First-principles data

When a (101)-oriented orthorhombic WCs2S4 surface (Pnma, orthorhombic) (top layer 2 S, then Cs, from the bulk band edges) is calculated with HSE06, the ionisation energy is 6.01 eV.